Simulation summary

At the r²SCAN ΔSCF on r²SCAN+rVV10 geometries level, a surface In atom (bonded to 5 O, and to O of the adsorbate; 1.6 Å below the adsorbate-free surface's top heavy atom) beside reacted acetylacetone (enol) (split into C5H7O2 (on In) and H (on O)) on fluorinated (111) surface of cubic bixbyite In2O3 with 3.4 bridging F atoms per nm² (adsorbed at a surface density of 0.56 × 10¹⁴ per cm²) (remark: its lab check passed, but had no case like this; its calibration, in a metal, may not carry over; other products may be lower) shows an In 3d5/2 core ionization energy (relative to the vacuum level of the surface with no adsorbate, calibrated using one experimental peak) of 449.98 eV.

According to PBEsol ΔSCF on r²SCAN+rVV10 geometries, an In atom (bonded to 2 C, and to F of the surface) of intact adsorbed InMe3 on AlN(0001) with 3/4 ML of F (1 ML = one per top-layer Al atom) (adsorbed at a surface density of 1.00 × 10¹⁴ per cm²) (remark: its lab check passed, but had no case like this; the slab has an unscreened polarization field; partly dissociated, with a bond stretched by over 18%; the slab's own field lowers the top's lines by roughly 0.55 eV against the substrate's; its calibration, in a metal, may not carry over; at best metastable, as a reacted form is lower; a bond of the surface opens) has an In 3d5/2 core ionization energy (relative to the vacuum level of the surface with no adsorbate, calibrated using one experimental peak) of 452.11 eV.

According to PBEsol ΔSCF on r²SCAN+rVV10 geometries, an In atom (bonded to Cl, and to Si of the surface) of intact adsorbed InCl3 on bare NiSi(010), in the setting Pnma, whose b is the shortest axis (coverage 0.89 per nm²) (remark: its lab check passed, but had no case like this; the thin slab distorts; the surface is metastable, as it has a lower form; partly dissociated, with a bond stretched by over 18%; its calibration, in a metal, may not carry over; at best metastable, as a reacted form is lower) has an In 3d5/2 core-level binding energy relative to E_F (calibrated against one experimental peak) of 444.34 eV.